| crystal | space group | functional | density of states within about 0.4 eV of the Fermi energy [states/eV per atom] |
|---|---|---|---|
| Ag2Sn | Cmcm | r2SCAN+SOC | 0.272 |